{"formula": "ScTaIr2", "sg": "I4/mmm", "xc": "DFT-PBE", "calculated density [g/cm^3]": 15.34, "cohesive energy (E_coh) [eV per atom]": 7.42, "DOS at EF [per eV per atom]": 0.84}
{"formula": "LuAl3(BO3)4", "sg": "R32", "xc": "DFT (r2SCAN)", "E_f [eV per atom]": -3.07}
{"formula": "KMnF3", "sg": "I4/mcm", "xc": "r²SCAN+U", "magnetization M [μB per atom]": 0.00}
{"formula": "UIr2Be2", "sg": "I4/mmm", "xc": "the Hubbard-I limit (on PBEsol, with multiplets scaled as the lanthanides' are)", "f-ion valence in the Hubbard-I approximation": 4, "energy cost of promoting an electron from the occupied bands into the f states within Hubbard-I [eV]": 0.9}
{"formula": "Hf2Ti2Ag3", "sg": "I4/mmm", "case": "no spin", "xc": "DFT (r2SCAN)", "average volume per atom [Å³/atom]": 18.4}
{"formula": "Ni11Ge2Te4", "sg": "P4mm", "xc": "r²SCAN+rVV10", "E_f [eV per atom]": -0.22}
{"formula": "EuSi(PO4)2", "sg": "C2/m", "xc": "r²SCAN+U, with Eu²⁺ and U = 5 eV", "r2SCAN+U bandgap with 4f electrons treated as valence [eV]": 3.85}
{"formula": "FeCr5S8", "sg": "P2/m", "xc": "DFT (r2SCAN)", "maximum on-site magnetic moment [μ_B]": 3.21, "μ_0M_s [T]": 0.59, "magnitude of the spin polarization at the Fermi level [%]": 100, "lowest energy among non-FM spin configurations, referenced to FM [meV per magnetic atom]": -58}